{"formula": "titanium aluminum nitride (Ti2AlN)", "sg": "P63/mmc", "case": "MAX phase, [2-1-10] shear in the (0001) plane with the other five stress components relaxed", "xc": "DFT-PBEsol", "true stress in shear at 15.1% strain [GPa]": 13.6, "true stress in shear at 15.8% strain [GPa]": 13.6, "true stress in shear at 16.6% strain [GPa]": 13.4, "true stress in shear at 17.5% strain [GPa]": 13.0}
{"formula": "BP", "sg": "F-43m", "case": "shear plane (111), shear direction [11-2], remaining stresses zero", "xc": "RPBE", "true stress in shear at 1.4% strain [GPa]": 2.00, "true stress in shear at 3.5% strain [GPa]": 4.88, "true stress in shear at 7% strain [GPa]": 9.34, "true stress in shear at 10.5% strain [GPa]": 13.3, "true stress in shear at 14% strain [GPa]": 16.5, "true stress in shear at 17.5% strain [GPa]": 18.9}
{"formula": "WC", "sg": "P-6m2", "case": "WC-type structure, in shear on (11-22) along [-1-123], other stresses relaxed", "xc": "DFT-r2SCAN", "true stress in shear at 1.4% strain [GPa]": 4.72, "true stress in shear at 3.5% strain [GPa]": 12.1, "true stress in shear at 7% strain [GPa]": 24.6, "true stress in shear at 10.5% strain [GPa]": 36.9, "true stress in shear at 14% strain [GPa]": 49.0, "true stress in shear at 17.5% strain [GPa]": 60.2}
{"formula": "gallium arsenide (GaAs)", "sg": "F-43m", "case": "periodically ordered alloy containing 1 P_As per 8 As lattice sites, neutral Ga8As7P supercell, space group F-43m, (111)[11-2] shear, all other stress components relaxed", "xc": "RPBE", "true stress in shear at 21% strain [GPa]": 4.77, "true stress in shear at 24.5% strain [GPa]": 5.10, "true stress in shear at 28% strain [GPa]": 5.33, "true stress in shear at 31.5% strain [GPa]": 5.43, "true stress in shear at 35% strain [GPa]": 5.37, "true stress in shear at 38.5% strain [GPa]": 5.27}
{"formula": "KTaO3", "sg": "Pm-3m", "case": "cubic perovskite structure, in shear on (001) along [110], other stresses relaxed", "xc": "DFT-PBEsol", "true stress in shear at 1.4% strain [GPa]": 1.39, "true stress in shear at 3.5% strain [GPa]": 3.48}
{"formula": "zinc oxide (ZnO)", "sg": "P63mc", "case": "wurtzite-type, shear along [1-100] on (0001) superimposed on a constant 8 GPa hydrostatic pressure, other stresses relaxed, stress and strain excluding the hydrostatic preload", "xc": "RPBE", "true stress in shear at 21% strain [GPa]": 5.54, "true stress in shear at 24.5% strain [GPa]": 6.04, "true stress in shear at 28% strain [GPa]": 6.41, "true stress in shear at 31.5% strain [GPa]": 6.60, "true stress in shear at 35% strain [GPa]": 6.51, "true stress in shear at 38.5% strain [GPa]": 5.90}
{"formula": "Nb-Al compound NbAl3", "sg": "I4/mmm", "case": "tI8 D0₂₂, shear loading on (110) toward [1-10], all other stresses relaxed", "xc": "RPBE", "true stress in shear at 1.4% strain [GPa]": 1.03, "true stress in shear at 3.5% strain [GPa]": 2.57, "true stress in shear at 7% strain [GPa]": 5.08, "true stress in shear at 10.5% strain [GPa]": 7.39, "true stress in shear at 14% strain [GPa]": 9.29, "true stress in shear at 17.5% strain [GPa]": 10.6}
{"formula": "palladium silicide (Pd2Si)", "sg": "P-62m", "case": "Fe2P-type, (11-20)[0001] shear, other stress components relaxed", "xc": "RPBE", "true stress in shear at 1.4% strain [GPa]": 1.26, "true stress in shear at 3.5% strain [GPa]": 3.12, "true stress in shear at 7% strain [GPa]": 6.07, "true stress in shear at 8.8% strain [GPa]": 7.32, "true stress in shear at 10.5% strain [GPa]": 8.43, "true stress in shear at 14% strain [GPa]": 10.2}
{"formula": "molybdenum silicide (MoSi2)", "sg": "P6222", "case": "C40-type, sheared along [1-100] on the (11-21) plane, remaining stresses relaxed to zero", "xc": "RPBE", "remark": "treated as a metal, though r2SCAN gives it a small gap", "true stress in shear at 19.6% strain [GPa]": 21.0, "true stress in shear at 21% strain [GPa]": 20.9, "true stress in shear at 22.8% strain [GPa]": 20.3, "true stress in shear at 24.5% strain [GPa]": 19.4}
{"formula": "AsB", "sg": "F-43m", "case": "relaxed (111)[11-2] shear, constant hydrostatic P = 4 GPa, stress and strain measured from the pressurized state", "xc": "DFT-PBEsol", "true stress in shear at 21% strain [GPa]": 15.5, "true stress in shear at 24.5% strain [GPa]": 16.5, "true stress in shear at 28% strain [GPa]": 17.1, "true stress in shear at 31.5% strain [GPa]": 17.6, "true stress in shear at 35% strain [GPa]": 18.0, "true stress in shear at 38.5% strain [GPa]": 18.3}
{"formula": "In", "sg": "I4/mmm", "case": "bct structure, shear on the (011) plane in the [100] direction, remaining stresses relaxed to zero", "xc": "DFT-r2SCAN", "remark": "in r2SCAN the structure is unstable, or nearly so, even before it's strained; so low a stress is rough, and there may be a later peak; past the peak, where the crystal may have given way", "true stress in shear at 7.9% strain [GPa]": 0.25}
{"formula": "indium phosphide (InP)", "sg": "F-43m", "case": "periodically ordered alloy containing 1 C_P per 8 P lattice sites, neutral In8P7C supercell, space group F-43m, (111)[11-2] shear, all other stress components relaxed", "xc": "DFT-r2SCAN", "true stress in shear at 21% strain [GPa]": 3.51, "true stress in shear at 24.5% strain [GPa]": 3.83, "true stress in shear at 28% strain [GPa]": 4.08, "true stress in shear at 31.5% strain [GPa]": 4.28, "true stress in shear at 35% strain [GPa]": 4.40, "true stress in shear at 36.8% strain [GPa]": 4.43}
{"formula": "beryllium telluride (BeTe)", "sg": "F-43m", "case": "shear plane (111), shear direction [1-10], remaining stresses zero", "xc": "RPBE", "true stress in shear at 21% strain [GPa]": 5.78, "true stress in shear at 24.5% strain [GPa]": 6.32, "true stress in shear at 28% strain [GPa]": 6.74, "true stress in shear at 31.5% strain [GPa]": 7.05, "true stress in shear at 35% strain [GPa]": 7.24, "true stress in shear at 36.8% strain [GPa]": 7.27}
{"formula": "Ge", "sg": "Fd-3m", "case": "periodically ordered alloy containing 1 Be_Ge per 16 Ge lattice sites, neutral Ge15Be supercell, space group F-43m, (111)[11-2] shear, all other stress components relaxed", "xc": "DFT-PBEsol", "true stress in shear at 21% strain [GPa]": 4.55, "true stress in shear at 24.5% strain [GPa]": 4.78, "true stress in shear at 28% strain [GPa]": 4.77, "true stress in shear at 31.5% strain [GPa]": 4.76, "true stress in shear at 33.4% strain [GPa]": 4.79, "true stress in shear at 35% strain [GPa]": 4.79}
{"formula": "gallium antimonide (GaSb)", "sg": "F-43m", "case": "shear plane (110), shear direction [001], remaining stresses zero", "xc": "DFT-PBEsol", "true stress in shear at 1.4% strain [GPa]": 0.56, "true stress in shear at 3.5% strain [GPa]": 1.38, "true stress in shear at 7% strain [GPa]": 2.71, "true stress in shear at 10.5% strain [GPa]": 3.96, "true stress in shear at 14% strain [GPa]": 5.07, "true stress in shear at 17.5% strain [GPa]": 6.20}
{"formula": "tin oxide (SnO2)", "sg": "P42/mnm", "case": "rutile-type, (110)[001] shear, all other stress components relaxed", "xc": "RPBE", "true stress in shear at 21% strain [GPa]": 14.5, "true stress in shear at 24.5% strain [GPa]": 15.6, "true stress in shear at 28% strain [GPa]": 16.0, "true stress in shear at 29.8% strain [GPa]": 15.8, "true stress in shear at 31.5% strain [GPa]": 15.1}
{"formula": "HfB2", "sg": "P6/mmm", "case": "AlB2-type structure, in shear on (0001) along [1-100], other stresses relaxed", "xc": "RPBE", "true stress in shear at 1.4% strain [GPa]": 3.48, "true stress in shear at 3.5% strain [GPa]": 8.63, "true stress in shear at 7% strain [GPa]": 16.8, "true stress in shear at 10.5% strain [GPa]": 24.1, "true stress in shear at 14% strain [GPa]": 30.2, "true stress in shear at 17.5% strain [GPa]": 34.8}
{"formula": "Re", "sg": "P63/mmc", "case": "shear plane (0001), shear direction [2-1-10], remaining stresses zero", "xc": "RPBE", "remark": "in r2SCAN the structure is unstable, or nearly so, even before it's strained", "true stress in shear at 1.4% strain [GPa]": 2.20, "true stress in shear at 3.5% strain [GPa]": 5.44, "true stress in shear at 7% strain [GPa]": 10.6, "true stress in shear at 10.5% strain [GPa]": 14.8, "true stress in shear at 12.2% strain [GPa]": 16.0, "true stress in shear at 14% strain [GPa]": 16.2}
{"formula": "WSe2", "sg": "P63/mmc", "case": "2H polytype, in shear on (10-10) along [-12-10], other stresses relaxed", "xc": "r²SCAN+rVV10", "true stress in shear at 1.4% strain [GPa]": 1.12, "true stress in shear at 3.5% strain [GPa]": 2.76, "true stress in shear at 7% strain [GPa]": 5.31, "true stress in shear at 10.5% strain [GPa]": 7.49, "true stress in shear at 14% strain [GPa]": 9.09, "true stress in shear at 17.5% strain [GPa]": 10.0}
{"formula": "ZrC", "sg": "Fm-3m", "case": "in shear on (001) along [110], other stresses relaxed", "xc": "RPBE", "true stress in shear at 21% strain [GPa]": 24.8, "true stress in shear at 24.5% strain [GPa]": 25.9, "true stress in shear at 28% strain [GPa]": 25.8, "true stress in shear at 31.5% strain [GPa]": 24.8}
{"formula": "barium titanium oxide (BaTiO3)", "sg": "P4mm", "case": "tetragonal perovskite, shear loading on (010) toward [101] with all other stresses fully relaxed", "xc": "DFT-PBEsol", "remark": "in r2SCAN the structure is unstable, or nearly so, even before it's strained; the structure may change to another form before the highest stress", "true stress in shear at 1.92% strain [GPa]": 1.72, "true stress in shear at 2.4% strain [GPa]": 2.28, "true stress in shear at 3.5% strain [GPa]": 3.38, "true stress in shear at 7% strain [GPa]": 6.67, "true stress in shear at 10.5% strain [GPa]": 9.19, "true stress in shear at 14% strain [GPa]": 10.5}
{"formula": "RuO2", "sg": "P42/mnm", "case": "rutile-type structure, in shear on (001) along [010], other stresses relaxed", "xc": "RPBE", "true stress in shear at 36.8% strain [GPa]": 32.6, "true stress in shear at 37.6% strain [GPa]": 32.1, "true stress in shear at 38.5% strain [GPa]": 29.7}
{"formula": "Nb", "sg": "Im-3m", "case": "in shear on (110) along [1-10], other stresses relaxed", "xc": "DFT-PBEsol", "remark": "past the first instability in r2SCAN", "true stress in shear at 7% strain [GPa]": 3.66, "true stress in shear at 10.5% strain [GPa]": 5.86, "true stress in shear at 14% strain [GPa]": 7.93, "true stress in shear at 17.5% strain [GPa]": 9.31, "true stress in shear at 20% strain [GPa]": 9.64, "true stress in shear at 21% strain [GPa]": 9.56}
{"formula": "indium arsenide (InAs)", "sg": "F-43m", "case": "shear plane (111), shear direction [11-2], isotropic tension held at 2 GPa, remaining stresses relaxed, with the hydrostatically expanded crystal as the stress and strain reference", "xc": "DFT-r2SCAN", "true stress in shear at 1.4% strain [GPa]": 0.31, "true stress in shear at 3.5% strain [GPa]": 0.75, "true stress in shear at 7% strain [GPa]": 1.41, "true stress in shear at 10.5% strain [GPa]": 1.99, "true stress in shear at 14% strain [GPa]": 2.48, "true stress in shear at 17.5% strain [GPa]": 2.90}
{"formula": "titanium silicide (TiSi2)", "sg": "P6222", "case": "C40-type, sheared along [-12-1-3] on the (11-21) plane, remaining stresses relaxed to zero", "xc": "DFT-r2SCAN", "true stress in shear at 21% strain [GPa]": 15.6, "true stress in shear at 24.5% strain [GPa]": 16.5, "true stress in shear at 26.2% strain [GPa]": 16.5, "true stress in shear at 28% strain [GPa]": 14.6}
{"formula": "BN", "sg": "P63mc", "case": "wurtzite, (0001)[2-1-10] shear, all other stress components relaxed", "xc": "DFT-PBEsol", "true stress in shear at 1.4% strain [GPa]": 4.66, "true stress in shear at 3.5% strain [GPa]": 11.6, "true stress in shear at 7% strain [GPa]": 23.0, "true stress in shear at 10.5% strain [GPa]": 33.8, "true stress in shear at 14% strain [GPa]": 43.9, "true stress in shear at 17.5% strain [GPa]": 52.9}
{"formula": "Fe", "sg": "Im-3m", "case": "shear plane (123), shear direction [11-1], remaining stresses zero", "xc": "DFT-PBEsol", "remark": "functionals differ widely for this metal", "true stress in shear at 1.4% strain [GPa]": 1.28, "true stress in shear at 3.5% strain [GPa]": 3.24, "true stress in shear at 7% strain [GPa]": 6.36, "true stress in shear at 10.5% strain [GPa]": 9.03, "true stress in shear at 14% strain [GPa]": 10.5, "true stress in shear at 17.5% strain [GPa]": 11.5}
{"formula": "Pt", "sg": "Fm-3m", "case": "in shear on (110) along [1-10], other stresses relaxed", "xc": "DFT-r2SCAN", "remark": "a lower, probably false magnetic state was set aside; sensitive to the electronic smearing; past the first instability in r2SCAN", "true stress in shear at 7% strain [GPa]": 2.46, "true stress in shear at 10.5% strain [GPa]": 2.84, "true stress in shear at 14% strain [GPa]": 3.14, "true stress in shear at 17.5% strain [GPa]": 3.66, "true stress in shear at 19.2% strain [GPa]": 3.92, "true stress in shear at 20.1% strain [GPa]": 4.01}
{"formula": "tantalum carbide (TaC)", "sg": "Fm-3m", "case": "shear plane (111), shear direction [11-2], remaining stresses zero", "xc": "RPBE", "true stress in shear at 1.4% strain [GPa]": 3.44, "true stress in shear at 3.5% strain [GPa]": 8.50, "true stress in shear at 7% strain [GPa]": 16.2, "true stress in shear at 10.5% strain [GPa]": 23.7}
{"formula": "Pd-Al compound Pd2Al3", "sg": "P-3m1", "case": "D5₁₃ structure, (10-11)[-12-10] shear, all other stress components relaxed", "xc": "RPBE", "remark": "the indices depend on the axes' setting, which may be turned 180° about c from the usual one; past the first instability in r2SCAN", "true stress in shear at 24.5% strain [GPa]": 11.1, "true stress in shear at 28% strain [GPa]": 10.8}